At the r2SCAN+rVV10 level, Rb2AgVSe4 (rubidium silver vanadium selenide) (I-42m) shows a magnetic moment per atom of 0.00 μB/atom.
According to DFT (r2SCAN), Th(PO4)F (P21/m) has a magnetic moment per atom of 0.00 μB/atom.